Within PBE+U, monoclinic Mn4Pb2O9F2 in No. 12 is found to have a formation energy of -1.86 eV/atom.